Ni4CdGa3Bi (P4/nmm) by PBEsol => formation energy -0.26 eV/atom